First-principles data

compound	space group	case	functional	remark	result
cubic GeTe	F-43m	-	r²SCAN	-	energy difference ΔE with respect to the R3m phase 315.6 meV atom⁻¹
Li3TaSe2Te2	Cmm2	-	PET-OMat-S (machine-learned potential)	-	bulk modulus K 9 GPa
tetragonal PrOCl	P4/nmm	-1.5% (001) biaxial strain	LDA	-	near-Fermi-level density of states (DOS, window half-width ≈ 0.2 eV) 3.285 states/eV per atom; spin polarization near the Fermi level 100 %; maximum spin magnetic moment on a single atom 1.895 μ_B; energy relative to the unstrained structure 3.093 meV atom⁻¹; mean in-plane stress σ_∥ (positive = tensile) -2.311 GPa
LuGaO3	P63/mmc	+0.5% biaxial strain in the (0001) plane	GGA-PBEsol	-	average volume per atom 11.7 Å3/atom
orthorhombic Sr2ZrPbO6	Pmm2	pressure: 6 GPa	GGA-PBEsol	-	average volume per atom 14.1 Å3/atom
rock salt CaS	-	+2.25% shear deformation between [110] and [001]	MACE-MPA-0 (machine-learned potential)	-	energy relative to the unstrained structure 1.190 meV atom⁻¹; tangential stress 0.723 GPa
tetragonal CoNiSi4	P4/mmm	-3% (001) biaxial strain	GFN1-xTB (tight binding)	-	minimum optical phonon frequency ω_min at the Γ point (imaginary modes negative) 73.54 cm-1
L21 Cu2CoSn	-	-	WC	-	near-Fermi-level density of states (DOS, window half-width ≈ 0.2 eV) 0.809 states/eV per atom; Fermi-surface average of v_F 3.659 10⁵ m/s; spin polarization near the Fermi level -47.50 %; maximum spin magnetic moment on a single atom 0.946 μ_B
cubic CsRbMnH6	F-43m	with the lattice vectors of CsKMnH6	GGA-PBEsol	-	bulk modulus K 17 GPa
trigonal TaAlN2	P-3m1	-	PW91	doubtful: it includes the strain energy of another functional's geometry	enthalpy of formation -1.17 eV/atom
trigonal ScGe2SbS5	P3m1	-	LDA	-	enthalpy of formation -0.81 eV/atom
rhombohedral RuNiGe4	R-3m	with the lattice vectors of RuNiSi4	GGA-PBE	-	near-Fermi-level density of states (DOS, window half-width ≈ 0.2 eV) 0.358 states/eV per atom